Computed values

Compound, Symmetry, Case, Functional, Result
Bi6TeSe5, P3m1, -, DFT (PBE), calculated energy gap between occupied and unoccupied states 0.000 eV
SnPbS2, P4/mmm, "Sb atom occupying a Pb lattice site, 1 in 8", DFT (PBEsol), calculated energy gap between occupied and unoccupied states 0.000 eV
MgCdTe2, R3m, "vanadium atom occupying a Cd lattice site, under +0.75% of biaxial strain in the (0001) plane ({111} on the underlying cubic axes), 25% V", HSE06 hybrid DFT, calculated energy gap between occupied and unoccupied states 0.000 eV; total magnetic moment per cell 3 μB; highest spin moment of any atom 2.668 μB
GST124, R3m, "neutral interstitial Ge, 28-atom cell", rev-vdW-DF2, calculated energy gap between occupied and unoccupied states 0.000 eV
Cd3Hg3Se2STe3, Cm, "neutral antisite Te on the Hg sublattice (site 2 of 2), 36-atom cell", BLYP, calculated energy gap between occupied and unoccupied states 0.000 eV
InGaAsBi, R3m, "neutral antisite As on the Bi sublattice, 28-atom cell", HSE06 hybrid DFT, calculated energy gap between occupied and unoccupied states 0.000 eV
Mg3MnTe4, P-4m2, "neutral Mn interstitial, 32-atom cell", HSE06 hybrid DFT, calculated energy gap between occupied and unoccupied states 1.050 eV; total magnetic moment per cell 5 μB; highest spin moment of any atom 4.367 μB
Mo2S3Te, P3m1, "Bi atom occupying a Te lattice site, 1 in 4", r²SCAN+rVV10, calculated energy gap between occupied and unoccupied states 0.000 eV
InAlN2, Pmn2_1, "O atom occupying a N lattice site (next to 3 Al and 1 In), 25% O", r2SCAN meta-GGA, calculated energy gap between occupied and unoccupied states 0.000 eV
Al4As3Sb, Cm, "neutral missing Al atom (site 2 of 4), under +1.2% of biaxial strain in the (10-10) plane (on the ordered crystal's own axes), 32-atom cell", DFT (PBE), calculated energy gap between occupied and unoccupied states 0.000 eV
Ga2TeSe, P-6m2, "Bi atom occupying a Te lattice site, 1 in 8", PBE+D3(BJ), calculated energy gap between occupied and unoccupied states 0.000 eV
YSc5N6, P2/m, "neutral antisite Y on the Sc sublattice (site 2 of 3), 24-atom cell", DFT (PBE), calculated energy gap between occupied and unoccupied states 0.000 eV